First-principles data

Calculations on the (10-13) facet of BaCuGe (space group P6_3/mmc) with DFT-PBEsol yield a surface formation energy of 0.69 J/m^2.

With DFT-r2SCAN, we obtain for B8Mn9Si2 (space group Immm) a ρ of 6.35 g/cc, a cohesive energy of the solid of 5.00 eV/atom and a N(EF) of 0.373 per eV per atom.

With DFT-r2SCAN, we obtain for AlB2W2 (space group P4_2/nmc) a heat of formation of -0.34 eV/atom.

Calculations on C3NScTi3 (space group R3m) with DFT-r2SCAN yield a computed band gap Eg of 0.00 eV.